DFT results

With r2SCAN meta-GGA, we obtain for a vacancy on the Ni sublattice in Ni5Al3 in Cmmm (mult. 2, site sym. mmm, cell with a < b) a relaxation volume V_rel calculated with a supercell of 128 lattice sites of -2.5 Å3.

Calculations on a vacancy of N next to interstitial H in BN in F-43m (in its lowest form at each charge) with r2SCAN meta-GGA (remark: not checked against measurements) yield a relaxation volume of the defect with charge +1, electron chemical potential at the VBM of 2.3 Å3, a relaxation volume at charge +1, Fermi level at the bottom of the conduction band of 2.8 Å3, a dΔE_f/dε for (001) in-plane biaxial strain (positive in tension), q = +1, εF = 0 at the VBM of -88 meV/%, a rate of change of the formation energy with uniaxial-stress tensile strain along [110], q = +1, Fermi energy at the valence band edge, lowest value over orientations of -81 meV/% and a max. dE_f/dε over orientations (uniaxial stress ∥ [110], tensile ε > 0, q = +1, EF = E_VBM) of -7 meV/%.

With DD-r2SCAN, we obtain for Rh in an interstitial position in Si (global-minimum configuration found for each charge state) a relaxation volume of the defect with charge +1, electron chemical potential at the VBM of 4.7 Å3, a relaxation volume at charge +1, Fermi level at the bottom of the conduction band of 2.0 Å3, a dΔE_f/dε for (001) in-plane biaxial strain (positive in tension), q = +1, εF = 0 at the VBM of -37 meV/% and a first derivative of the defect formation energy with respect to tensile strain, [110] uniaxial stress, q = +1, Fermi level pinned at the top of the valence band of -17 meV/%.

Calculations on a C dopant on a N site in θ-TaN with RPBE (remark: not checked against measurements) yield a relaxation volume of 1.5 Å3, a slope of the defect formation energy versus biaxial strain in the (001) plane (tensile positive) of -63 meV/% and a slope of defect formation energy vs. axial tensile strain, uniaxial stress in the [100] direction of -22 meV/%.